Task: estimate the rVV10 result for a sheet of GeSe (R-3m) (4 layers) (remark: doubtful: the gap is so narrow that the bands may be inverted).
Answer: harmonic average of the effective mass of holes over crystal directions 0.460 m0